ZnAl3ZrN5 in #160 by r²SCAN+rVV10 => mean atomic volume 11.1 Å³/atom
Sn2PS in R-3m by DFT (r2SCAN) => mean atomic volume 22.7 Å³/atom